- NiCo2Lu in P4/mmm, tetragonal: WC magnetic moment 0.63 Bohr magnetons per atom
- Fe3Co3Cu4 in P3m1: r2SCAN E_f 0.09 eV/atom
- Sb7PS12 in Pm, monoclinic: GW (G0W0@PBEsol) calculated energy gap 1.36 eV
- Pt3Co in P4/nmm, tetragonal, keeping the CoMn3 lattice: PBEsol+DMFT largest local d moment surviving at long times in the paramagnet 0.382 μB, largest instantaneous d-shell magnetic moment 1.428 μB, mass enhancement m*/m 1.304
- AlCuAg2Sc4 in R-3m, rhombohedral: r2SCAN atomic volume 19.1 Å³ per atom
- SnK2MgS4 in P-42m, tetragonal, keeping the MgAg2SnS4 lattice: r2SCAN calculated energy gap 2.12 eV
- Ga6TeSe2S3 in P3m1, trigonal: r2SCAN+D3(BJ) atomic volume 23.9 Å³ per atom
- BiGaIn6 in P4/mmm, tetragonal, +3% biaxial strain parallel to (100), zero out-of-plane strain: PBEsol (remark: doubtful) strain energy per atom 12.53 meV/atom